Simulation summary

pyrite-type tin dioxide [Pa-3, no. 205]
functional: LDA
calculated widest gap near the Fermi level: 0.765 eV
calculated gap between filled and empty levels: 0.765 eV
experiment: SnO2 (tetragonal, P42/mnm): band gap = 3.6 eV

L21 TaCo2Al, Co-site Ni, 1 out of 16
functional: HSE06
substitution energy: -0.3 eV

ordered ZnS0.75Se0.25 [R3m, no. 160]
functional: HSEsol
calculated widest gap near the Fermi level: 2.600 eV
calculated gap between filled and empty levels: 2.600 eV

BaAg2GeSe4 [I222, no. 23], Ge-site Sn, 1 out of 4
functional: r2SCAN+SOC
remark: doubtful: it includes the strain energy of another functional's geometry
substitution energy: -0.1 eV